Calculated properties

| crystal | space group | system | theory | remark | result |
|---|---|---|---|---|---|
| Ba3ZrTi2O9 | P4mm | - | PW91 | doubtful: it includes the strain energy of another functional's geometry | formation energy from the elements -3.35 eV per atom |
| InAlP2 | P-4m2 | +2.4% uniaxial strain along [001], other dimensions held | GGA-PBEsol | - | εs 12.4 |
| Mn₃CrGe₄ | R3, no. 146 | - | GGA-PBE | - | unit-cell parameter a 6.736 Å; c 8.258 Å; theoretical density 7.788 g/cm3; average nearest-neighbour interatomic distance 2.423 Å; minimum distance from Cr to its nearest neighbors 2.417 Å; longest Cr bond length in the first coordination shell 2.932 Å |
| CrAgTe₂ | R3m, no. 160 | ε_biax = +3% in the (0001) plane | LDA (VWN) | - | maximum local spin moment 3.134 μ_B |